| Crystal | Space group | Case | Theory | D(E) averaged from about 0.2 eV below to about 0.2 eV above E_F [states/eV per atom] |
|---|---|---|---|---|
| Ag5Ge2 (silver germanide) | R-3m | ε_biax = +0.5% in the (10-10) plane | RPBE | 0.314 |